Calculated properties

Q: What does SevenNet-l3i5 (machine-learned potential) give for Na4Br2IClF4 (Amm2, orthorhombic)?
A: The V/N is 21.0 Å³/atom.

Task: estimate the hybrid DFT (HSE06) result for Pd4Au (Immm, orthorhombic) (biaxially strained by +1.5% in the (010) plane).
Answer: electronic DOS in a window of about ±0.2 eV centered on the Fermi energy 0.895 states/eV per atom

Task: estimate the r2SCAN+D3(BJ) result for YGe2TaO8 (I-4m2, tetragonal).
Answer: formation energy from the elements -2.63 eV/atom

Q: What does DFT (PBEsol) give for TiCuZnIn (F-43m, cubic)?
A: The lowest zone-center optical phonon frequency (negative if imaginary) is 131.7 cm-1, the λep is 0.267 and the 300 K electron mean free path is 6.608 nm.

Task: estimate the hybrid DFT (HSE06) result for gamma′-TaCo3 (biaxially strained by +0.8% in the (111) plane).
Answer: lowest zone-center optical phonon frequency (negative if imaginary) 173.0 cm-1

Task: estimate the DFT (r2SCAN) result for Al3InPAsSb2 (Amm2, orthorhombic).
Answer: V/N 26.7 Å³/atom

Task: estimate the DFT (PBEsol) result for ZnZrNi2 (P4/mmm, tetragonal) (cell parameters taken from MgZrNi2).
Answer: electronic DOS in a window of about ±0.2 eV centered on the Fermi energy 0.769 states/eV per atom, average band velocity magnitude at EF 3.392 10⁵ m/s, direction-averaged Drude plasma frequency 4.700 eV, in-plane Drude plasma frequency 4.792 eV, bare c-axis plasma frequency ωp,c 4.513 eV and ρ × λ (directional average) 9.600 10⁻¹⁶ Ω m²

Q: What does DFT (r2SCAN) give for Ag2ZnSiSSe3 (Cm, monoclinic) (-2.4% (100) biaxial strain, out-of-plane dimension fixed)?
A: The lowest zone-center optical phonon frequency (negative if imaginary) is 35.03 cm-1.